We ran r2SCAN on the HgBe$_3$Te$_4$ (102) surface [#121] and found that its IP is 5.49 eV.
We ran r2SCAN+rVV10 on InAsTe$_3$ [#12] and found that its ρ$_{calc}$ is 6.30 g cm⁻³, its energy relative to competing phases is 37 meV/atom and its cohesive energy of the solid is 2.82 eV atom⁻¹.
When scandium nickel borocarbide [#139] is calculated with anisotropic Eliashberg theory in r2SCAN, the anisotropic Eliashberg T$_c$ (r2SCAN) is 24.2 K. In the lab, it shows a superconducting temperature of 15 K (approximate; metastable phase quenched from high temperature).
When Cd2AsP [P21/c] is calculated with HSE06, the calculated minimum direct band gap is 1.09 eV.
When InGaSe$_3$S$_2$ [#9] is calculated with r2SCAN, the net magnetization is 0.00 μB/atom.
We ran HSE06 on ScTi4Ni4CuSn5 [R3m] and found that its calculated minimum direct band gap is 1.11 eV, its ρ$_{calc}$ is 7.12 g cm⁻³ and its energy relative to competing phases is 19 meV/atom.
When the molybdenum tetraboride (10$\bar{1}$7) surface [#166] is calculated with r2SCAN+rVV10, the E$_{surf}$ is 2.91 J/m^2.
When Rb$_6$Si$_8$O$_{19}$ [#5] is calculated with r2SCAN, the formation enthalpy is -2.68 eV atom⁻¹.